According to PBEsol, the (11-20) face of Ni4PdCo (P3m1) (slab thickness = 3.8 Å) has a surface energy of 2.41 J/m2.
According to optPBE-vdW, an atomically thin sheet of MgBrAt (C2/m) (thickness 1 layer) has an ionization energy of 5.93 eV.